Simulation summary

Within RPBE, the (110) surface of CoCu3 (P4/mmm) (7.0 Å film) is found to have a magnetic moment per atom of 0.4 μB/atom.

Within DFT (PBEsol), the (001) surface of CoPdSi2 (P21) (4.6 Å film) is found to have a γ_surf of 1.2 J m-2.

Within PBE+D3(BJ), TaWSSe3 (P3m1) is found to have a unit cell dimension a of 3.319 Å and a unit cell dimension c of 12.55 Å.

Within PET-OMAD-S (machine-learned potential), TaWCN (Pmm2) is found to have a ΔHf of -0.8 eV/atom.

A tin-on-indium substitution (SnIn) in InGa2AlO6 (R3) (1-in-4 replacement) was studied in r2SCAN meta-GGA, where its calculated widest gap in the density of states around EF equals 2.996 eV and its calculated gap between the highest occupied and lowest unoccupied levels equals 0.000 eV.

A sheet of 2H-CdI2 (P-3m1) (1 layer) was studied in LAK, where its effective mass of electrons equals 0.46 m_e.

An atomically thin sheet of Mg2SnBr6 (C2/m) (2 ML) was studied in PBE+D3(BJ), where its electron affinity equals 3.4 eV.

Within r2SCAN meta-GGA, zinc-blende iron mononitride(110) surface (t_film = 22.1 Å) (remark: doubtful) is found to have a γ_surf of 1.8 J m-2.